Computed values

[r2SCAN] Ga4AlP5 (R3m): a = 3.857 Å, cell length c = 47.22 Å, ρ = 3.773 g/cm^3, mean NN distance = 2.360 Å, min. Al–1NN distance = 2.361 Å, largest Al–ligand distance in the first coordination shell = 2.365 Å
[PBEsol] cubic FeNi2O4 (iron nickel oxide) (Fd-3m) (remark: doubtful): average DOS within approximately ±0.4 eV of the Fermi level = 0.755 states/eV per atom
[PBEsol] hexagonal intermetallic WRu (P-6m2): volume = 15 A^3/atom
[PBE] BiNb2SbS4 (P-3m1): volume = 22 A^3/atom
[PBE+U] cubic MnRh2O4 (manganese rhodium oxide) (Fd-3m): maximum spin magnetic moment on a single atom = 4.560 μB
[rev-vdW-DF2] monoclinic SnPbCl4 (tin lead chloride) (P2/m): ρ = 4.247 g/cm^3, mean NN distance = 2.888 Å, a = 5.714 Å, b = 4.299 Å, cell length c = 7.445 Å, lattice parameter β (conventional cell) = 90.00 °
[TPSS] GeF2 (P212121): calculated minimum direct band gap = 4.476 eV
[PBEsol] ZrSi2O6 (C222): volume = 17 A^3/atom
[AM05] Co4Ni3Cu (Pmmm): average DOS within approximately ±0.2 eV of the Fermi level = 1.190 states/eV per atom, degree of spin polarisation around EF = -72.24 %, maximum spin magnetic moment on a single atom = 1.608 μB
[r2SCAN+rVV10] hexagonal BN, -0.75% (0001) biaxial strain: strain energy Es = 3.774 meV/atom, mean biaxial stress (tension positive) = -8.811 GPa
[PBE0@PBE] H2TaNbO6 (R3): calculated minimum direct band gap = 5.450 eV
[PET-OMat-S (machine-learned potential)] trigonal ordered MgCu2S1.5Te1.5 (P3m1): volume = 23 A^3/atom